When CH₃OH* → CH₃* + OH* on Mo(321) precovered with 6.3 Br atoms/nm² (surface cell area 1.11 nm²) is calculated with harmonic transition-state theory on r2SCAN+rVV10//rev-vdW-DF2 (remark: the same calculation in rev-vdW-DF2 missed its lab check on clean surfaces' barriers; a structure isn't fully relaxed; the layer rearranges into a higher form than its reference, and a lower one may exist; a lower path, on which other bonds change too, may exist; any barrier to entering the layer is left out), the log10(s_r) at 300 °C, with s_r the reactive sticking coefficient without blocking by the layer is -1.0.
We ran harmonic transition-state theory on RPBE//rev-vdW-DF2 on the reaction Ru(EtCp)(dmpd)* → Ru(dmpd)* + (EtCp)* on Ru(0001) precovered with 7.5 CO per nm² (1.59 nm² cell, dmpd: 2,4-dimethylpentadienyl) (remark: a lower path may have been missed; any barrier to entering the layer is left out; the saddle is mainly another motion than the bond's breaking; may be too fast, as any rise to the separated fragments isn't counted) and found that its log10(s_r) at 300 °C, with s_r the reactive sticking coefficient without blocking by the layer is -29.6.
When *HCOOH → *COOH + *H on CH₂CHCH₂*-precovered Rh(211), 2.8 CH₂CHCH₂* nm⁻² (surface cell area 1.07 nm²) is calculated with harmonic transition-state theory on r2SCAN+rVV10//rev-vdW-DF2 (remark: the same calculation in rev-vdW-DF2 missed its lab check on clean surfaces' barriers; the layer rearranges into a higher form than its reference, and a lower one may exist; any barrier to entering the layer is left out; the slab's lower magnetic state isn't used), the log10(s_r) at 300 °C, with s_r the reactive sticking coefficient without blocking by the layer is 0.0.
We ran harmonic transition-state theory on r2SCAN+rVV10//rev-vdW-DF2 on the dissociative step O₂* → 2 O* on the Ir(111) slab precovered to 1.9 hfac nm⁻² (1.61 nm² cell, hfac: hexafluoroacetylacetonate) (remark: the same calculation in rev-vdW-DF2 missed its lab check on clean surfaces' barriers; any barrier to entering the layer is left out) and found that its log10(s_r) at 300 °C, with s_r the reactive sticking coefficient without blocking by the layer is 0.0.